DFT results

Formula  Space group  System  Method  Remark  Result
Mg2ZnS3  Cc  Ag on the Zn site (AgZn)  r2SCAN, against HSE06's band edges  -  acceptor level above the VBM 1.59 eV
Cu2GeS3  Imm2  Cu-on-Ge antisite (CuGe)  r2SCAN, against HSE06's band edges  -  acceptor level above the VBM 0.05 eV; deepest defect energy level (above the VBM or below the CBM, whichever is closer) 0.05 eV
Ge4TeSe3  Pmn21  Sb on Te's site  a hydrogen-like model (on r2SCAN+rVV10's band mass)  a hydrogen-like estimate  acceptor level above the VBM 0.00 eV; deepest defect energy level (above the VBM or below the CBM, whichever is closer) 0.00 eV
Sr2PtTiO6  I4/m  interstitial O (O_i)  r2SCAN, against HSE06's band edges  -  acceptor level above the VBM 2.09 eV; deepest defect energy level (above the VBM or below the CBM, whichever is closer) 0.50 eV
Hf7SiO16  P1  La on Hf's site  r2SCAN, against HSE06's band edges  -  acceptor level above the VBM 1.53 eV; deepest defect energy level (above the VBM or below the CBM, whichever is closer) 1.53 eV
SnNbO4  Cm  interstitial Se atom (Se_i)  r2SCAN, against HSE06's band edges  -  acceptor level above the VBM 1.35 eV; deepest defect energy level (above the VBM or below the CBM, whichever is closer) 0.55 eV
Cd2ZnS3  Imm2  Ag on Cd's site  r2SCAN, against HSE06's band edges  -  acceptor level above the VBM 0.84 eV; deepest defect energy level (above the VBM or below the CBM, whichever is closer) 0.84 eV
AgPtSbS2  Cmc2_1  S vacancy (VS)  r2SCAN, against HSE06's band edges  -  acceptor level above the VBM 0.59 eV; deepest defect energy level (above the VBM or below the CBM, whichever is closer) 0.13 eV
ordered Mg0.5Cd0.5Te  P-4m2  P on the Te site (PTe)  r2SCAN+rVV10, against HSE06's band edges  -  acceptor level above the VBM 0.47 eV; deepest defect energy level (above the VBM or below the CBM, whichever is closer) 0.47 eV
MgCd2ZnSe4  I-4  Ag on Mg's site  r2SCAN+rVV10, against HSE06's band edges  -  acceptor level above the VBM 0.95 eV; deepest defect energy level (above the VBM or below the CBM, whichever is closer) 0.95 eV
Ga4As3P  P-43m  Be on Ga's site  a hydrogen-like model (on r2SCAN's band mass)  a hydrogen-like estimate  acceptor level above the VBM 0.04 eV; deepest defect energy level (above the VBM or below the CBM, whichever is closer) 0.04 eV
BiAsTe3  P2_1/m  Mg on the As site (MgAs)  a hydrogen-like model (on r2SCAN+rVV10's band mass)  a hydrogen-like estimate  acceptor level above the VBM 0.00 eV; deepest defect energy level (above the VBM or below the CBM, whichever is closer) 0.00 eV
wurtz-stannite Cu2MgSiS4  -  interstitial N atom (N_i)  r2SCAN, against HSE06's band edges  -  acceptor level above the VBM 1.45 eV; deepest defect energy level (above the VBM or below the CBM, whichever is closer) 1.45 eV
Ca2MgO3  P-3m1  Na on the Mg site (NaMg)  r2SCAN, against HSE06's band edges  -  acceptor level above the VBM 0.93 eV; deepest defect energy level (above the VBM or below the CBM, whichever is closer) 0.93 eV
15R-ZnS  R3m  P on S's site  r2SCAN, against HSE06's band edges  -  acceptor level above the VBM 1.07 eV; deepest defect energy level (above the VBM or below the CBM, whichever is closer) 1.07 eV
4H-SiC  P63mc  Ga on Si's site  r2SCAN, against HSE06's band edges  -  acceptor level above the VBM 0.37 eV; deepest defect energy level (above the VBM or below the CBM, whichever is closer) 0.37 eV
Al5C3N  P63/mmc  interstitial F  a hydrogen-like model (on r2SCAN's band mass)  a hydrogen-like estimate  acceptor level above the VBM 0.08 eV; deepest defect energy level (above the VBM or below the CBM, whichever is closer) 0.08 eV
ZnBeS2  R3m  O on the S site (OS)  r2SCAN, against HSE06's band edges  -  acceptor level above the VBM 3.64 eV; deepest defect energy level (above the VBM or below the CBM, whichever is closer) 0.26 eV
monoclinic Cu2SiS3  Cc  Fe on Si's site  r2SCAN, against HSE06's band edges  -  acceptor level above the VBM 0.21 eV; deepest defect energy level (above the VBM or below the CBM, whichever is closer) 0.60 eV; defect emission peak energy 1.76 eV; classical capture barrier height in the configuration coordinate diagram 7.53 eV
ordered GeSe0.75S0.25  Pmn2_1  Ag on the Ge site (AgGe)  a hydrogen-like model (on r2SCAN's band mass)  a hydrogen-like estimate  acceptor level above the VBM 0.00 eV; deepest defect energy level (above the VBM or below the CBM, whichever is closer) 0.00 eV
Cu2ZnSiTe2Se2  C2  Ag on the Zn site (AgZn)  a hydrogen-like model (on r2SCAN's band mass)  a hydrogen-like estimate  acceptor level above the VBM 0.05 eV; deepest defect energy level (above the VBM or below the CBM, whichever is closer) 0.05 eV
β-GeS2  P2_1/c  Al on the Ge site (AlGe)  r2SCAN+rVV10, against HSE06's band edges  -  acceptor level above the VBM 0.94 eV; deepest defect energy level (above the VBM or below the CBM, whichever is closer) 0.94 eV; defect emission peak energy 2.15 eV; classical capture barrier height in the configuration coordinate diagram 3.03 eV
CdZn2Se3  Cc  Ag on the Zn site (AgZn)  r2SCAN+rVV10, against HSE06's band edges  -  acceptor level above the VBM 0.70 eV; deepest defect energy level (above the VBM or below the CBM, whichever is closer) 0.70 eV
Cd4BeTe5  I-4  Li on the Be site (LiBe)  a hydrogen-like model (on r2SCAN+rVV10's band mass)  a hydrogen-like estimate  acceptor level above the VBM 0.06 eV; deepest defect energy level (above the VBM or below the CBM, whichever is closer) 0.06 eV
ordered Ga0.75Al0.25P  I-42m  Mn on the Ga site (MnGa)  r2SCAN, against HSE06's band edges  -  acceptor level above the VBM 0.72 eV; deepest defect energy level (above the VBM or below the CBM, whichever is closer) 0.72 eV
SiO2  Ibam  Al on the Si site (AlSi)  r2SCAN, against HSE06's band edges  -  acceptor level above the VBM 2.50 eV; deepest defect energy level (above the VBM or below the CBM, whichever is closer) 2.50 eV; defect emission peak energy 3.71 eV; classical capture barrier height in the configuration coordinate diagram 2.45 eV
chalcopyrite CuBSe2  I-42d  Sn on the Se site (SnSe)  r2SCAN, against HSE06's band edges  -  acceptor level above the VBM 1.42 eV; deepest defect energy level (above the VBM or below the CBM, whichever is closer) 0.98 eV
ZnAlPS  R3m  Mg on the Al site (MgAl)  r2SCAN, against HSE06's band edges  -  acceptor level above the VBM 0.65 eV; deepest defect energy level (above the VBM or below the CBM, whichever is closer) 0.65 eV
AgMg2InSe4  Cm  interstitial F atom (F_i)  a hydrogen-like model (on r2SCAN+rVV10's band mass)  a hydrogen-like estimate  acceptor level above the VBM 0.12 eV; deepest defect energy level (above the VBM or below the CBM, whichever is closer) 0.12 eV
Ruddlesden-Popper Ba2ZrO4  -  Ga on the Zr site (GaZr)  r2SCAN, against HSE06's band edges  -  acceptor level above the VBM 0.92 eV; deepest defect energy level (above the VBM or below the CBM, whichever is closer) 0.92 eV
BiSb7Te12  C2/m  P on the Te site (PTe)  a hydrogen-like model (on r2SCAN+rVV10's band mass)  a hydrogen-like estimate  acceptor level above the VBM 0.00 eV; deepest defect energy level (above the VBM or below the CBM, whichever is closer) 0.00 eV
TiSi2O6  C2/c  Al on the Si site (AlSi)  r2SCAN, against HSE06's band edges  -  acceptor level above the VBM 1.58 eV; deepest defect energy level (above the VBM or below the CBM, whichever is closer) 1.58 eV